First-principles data

We ran harmonic transition-state theory on RPBE//rev-vdW-DF2 on the surface reaction CH3C(CH)CH2_ads → CH3C(CH)CH_ads + H_ads on RhAl(110), Al/Rh termination and found that its log10 k_f(200 °C) in s⁻¹ is 7.5, its log10 k_f(300 °C) in s⁻¹ is 8.5, its log10 k_f(400 °C) in s⁻¹ is 9.3 and its log10 of the backward rate constant in site⁻¹ s⁻¹ at 300 °C and unit coverages is 9.1.
When the reaction RhO(EtCp)* → Rh(EtCp)* + O* on Rh(211) is calculated with harmonic transition-state theory on r2SCAN+rVV10//rev-vdW-DF2 (remark: the same calculation in rev-vdW-DF2 missed its lab check on barriers; a bond is so stretched that an adsorbate may be little more than its pieces; the barrier may be far too high, as the path may not begin at the reactant's lowest pose; the slab's lower magnetic state isn't used), the log10 k_f(200 °C) in s⁻¹ is 6.6, the log10 k_f(300 °C) in s⁻¹ is 7.7 and the log10 k_f(400 °C) in s⁻¹ is 8.5.
When Ru(CH3C(CH)C(CH2)CH3)(CO)3* → Ru(CO)3* + CH3C(CH)C(CH2)CH3* on Ru(10-11) is calculated with harmonic transition-state theory on RPBE//rev-vdW-DF2, the log10 k_f(200 °C) in s⁻¹ is 9.1, the log10 k_f(300 °C) in s⁻¹ is 9.5 and the log10 k_f(400 °C) in s⁻¹ is 9.9.
We ran harmonic transition-state theory on r2SCAN+rVV10//rev-vdW-DF2 on the dissociation of adsorbed MoO2I2 into adsorbed MoO2I and I on Mo(321) (remark: the same calculation in rev-vdW-DF2 missed its lab check on barriers; it probably has a faster way to split) and found that its log10 k_f(200 °C) in s⁻¹ is 10.9, its log10 k_f(300 °C) in s⁻¹ is 11.2, its log10 k_f(400 °C) in s⁻¹ is 11.4, its log10 of the backward rate constant in site⁻¹ s⁻¹ at 300 °C and unit coverages is 9.4 and its log10 of the reaction probability per incident gas molecule at 300 °C is 0.0.
When SiHN(CH3)2* ⟶ SiN(CH3)2* + H* at the Si-terminated (011) facet of IrSi (lattice constants b < a < c) is calculated with harmonic transition-state theory on optB88-vdW//rev-vdW-DF2 (remark: the same calculation in rev-vdW-DF2 missed its lab check on barriers; the saddle has no imaginary mode on a rigid slab), the log10 k_f(200 °C) in s⁻¹ is 3.0, the log10 k_f(300 °C) in s⁻¹ is 4.9, the log10 k_f(400 °C) in s⁻¹ is 6.3 and the log10 of the backward rate constant in site⁻¹ s⁻¹ at 300 °C and unit coverages is 8.2.
We ran harmonic transition-state theory on RPBE//rev-vdW-DF2 on Cl transfer from adsorbed cyclo[CH(SiCl3)CHCHCHCH] to the Si-terminated tetragonal MoSi2(112) surface to form adsorbed cyclo[CH(SiCl2)CHCHCHCH] and found that its log10 k_f(200 °C) in s⁻¹ is -1.7, its log10 k_f(300 °C) in s⁻¹ is 1.2, its log10 k_f(400 °C) in s⁻¹ is 3.2 and its log10 of the reaction probability per incident gas molecule at 300 °C is -13.4.
We ran harmonic transition-state theory on r2SCAN+rVV10//rev-vdW-DF2 on the surface reaction CH3CH2CH2C_ads → CH3CH2CHC_ads + H_ads on IrAl(110), Al/Ir termination (remark: the same calculation in rev-vdW-DF2 missed its lab check on barriers) and found that its log10 k_f(200 °C) in s⁻¹ is 6.6, its log10 k_f(300 °C) in s⁻¹ is 7.7, its log10 k_f(400 °C) in s⁻¹ is 8.4 and its log10 of the backward rate constant in site⁻¹ s⁻¹ at 300 °C and unit coverages is 4.7.
We ran harmonic transition-state theory on r2SCAN+rVV10//rev-vdW-DF2 on the CH3NC(CH3)NCH2* + O* → CH3NC(CH3)NCH* + OH* step on the (0001) surface of Co (remark: the same calculation in rev-vdW-DF2 missed its lab check on barriers) and found that its log₁₀(k_1/s⁻¹), forward step, per site with θ = 1 for each adsorbed reactant, T = 200 °C is 6.7, its log₁₀(k_1/s⁻¹), forward step, per site with θ = 1 for each adsorbed reactant, T = 300 °C is 7.8, its log₁₀(k_1/s⁻¹), forward step, per site with θ = 1 for each adsorbed reactant, T = 400 °C is 8.6 and its log10 of the backward rate constant in site⁻¹ s⁻¹ at 300 °C and unit coverages is 6.2.
We ran harmonic transition-state theory on RPBE//rev-vdW-DF2 on decomposition of surface-bound CH into carbon and H adatoms on W(110) and found that its log10 k_f(200 °C) in s⁻¹ is 0.2, its log10 k_f(300 °C) in s⁻¹ is 2.5, its log10 k_f(400 °C) in s⁻¹ is 4.1 and its log10 of the backward rate constant in site⁻¹ s⁻¹ at 300 °C and unit coverages is 4.3.
We ran harmonic transition-state theory on RPBE//rev-vdW-DF2 on cyclo[C(CH2CH3)(SiCl3)CHCHCHCH]* decomposition to adsorbed ethylcyclopentadienyl and SiCl3* over Si-terminated NiSi2(111) (remark: the reactant is unbound in this method, so this means little) and found that its log10 k_f(200 °C) in s⁻¹ is 2.5, its log10 k_f(300 °C) in s⁻¹ is 4.7 and its log10 k_f(400 °C) in s⁻¹ is 6.3.
We ran harmonic transition-state theory on optB88-vdW//rev-vdW-DF2 on the reaction Ir(acac)2* + O* → Ir(acac)* + CH3C(O)2CHC(CH3)O* on Ir(211) (acac: acetylacetonate) (remark: the same calculation in rev-vdW-DF2 missed its lab check on barriers; the barrier may be far too high, as the path may not begin at the reactant's lowest pose) and found that its log₁₀(k_1/s⁻¹), forward step, per site with θ = 1 for each adsorbed reactant, T = 200 °C is -9.9, its log₁₀(k_1/s⁻¹), forward step, per site with θ = 1 for each adsorbed reactant, T = 300 °C is -6.0, its log₁₀(k_1/s⁻¹), forward step, per site with θ = 1 for each adsorbed reactant, T = 400 °C is -3.2 and its log10 of the backward rate constant in site⁻¹ s⁻¹ at 300 °C and unit coverages is 2.2.
We ran harmonic transition-state theory on rev-vdW-DF2 on the dissociation of adsorbed CH3CH(CH3)OH into adsorbed CH3CH(CH2)OH and H on Ni(111) (remark: this method missed its lab check on barriers) and found that its log10 k_f(200 °C) in s⁻¹ is 4.9, its log10 k_f(300 °C) in s⁻¹ is 6.1, its log10 k_f(400 °C) in s⁻¹ is 7.0, its log10 of the backward rate constant in site⁻¹ s⁻¹ at 300 °C and unit coverages is 7.3 and its log10 of the reaction probability per incident gas molecule at 300 °C is -4.6.